Simulation summary

HSE06 + transition-state theory with r²SCAN prefactors run on oxygen vacancy in amorphous indium–gallium–zinc oxide (In:Ga:Zn atomic ratio 3:2:1), model 5 (174 atoms/cell) (remark: a learned potential made the glass; not checked against measurements) finished: log10 of the defect diffusivity in cm²/s, charge +2, 100 °C = -19.0, log10 of the defect diffusivity in cm²/s, charge +2, 200 °C = -15.2, log10 of the defect diffusivity in cm²/s, charge +2, 300 °C = -12.7, log10 of the defect diffusivity in cm²/s, charge +2, 400 °C = -11.0
ωB97M-V/C-PCM//B3LYP-D4 with no outer waters run on aqueous half-reaction [MoOF3(OH)(H2O)] + H⁺ + e⁻ ⇌ [MoOF3(H2O)2] (remark: the same calculation in ωB97M-V/SMD missed its lab check) finished: standard reduction potential vs. SHE = 0.79 V
r²SCAN+rVV10 run on amorphous Si₃N₄ with 4.3 NH₂ and 4.3 NH per 100 Å² of surface, reaction Ru(tmm)(CO)3 → Ru(tmm)(CO)2* + CO (Ru(tmm)(CO)3 = tricarbonyl(trimethylenemethane)ruthenium) at a full inhibitor layer of CF3COOH (bound by CF3COOH + NH2* → C2O2F3* + NH3; 3.4 per nm²), cell footprint 1.16 nm² (remark: not checked against measurements; its edge-sharing tetrahedra may be unusually reactive; one patch of a glass that a learned potential made; the slab has a lower form) finished: apparent activation energy relative to the separated reactants = 1.61 eV, activation barrier relative to the adsorbed state = 2.22 eV, ΔE_TS, inhibited minus uninhibited surface, each at its best site = 0.70 eV, reaction energy from the separated reactants to the adsorbed products = 1.40 eV, ΔE_rxn (separated reactants → separated products) = 1.54 eV
r²SCAN run on AlRu (Pm3̄m), stretched along [111] with all other stress components relaxed to a constant 8 GPa hydrostatic pressure, stress and strain in excess of their hydrostatic values (remark: run without spin, though a magnetic state lies lower at the highest stress; past the first instability in r2SCAN) finished: strain perpendicular to both the pulling direction and [11̄0] at 15% axial extension = -3.8 %, strain perpendicular to both the pulling direction and [11̄0] at 17.5% axial extension = -4.4 %, strain perpendicular to both the pulling direction and [11̄0] at 20% axial extension = -5.1 %, strain perpendicular to both the pulling direction and [11̄0] at 22.5% axial extension = -5.7 %, strain perpendicular to both the pulling direction and [11̄0] at 25% axial extension = -6.3 %, strain perpendicular to both the pulling direction and [11̄0] at 27.5% axial extension = -6.9 %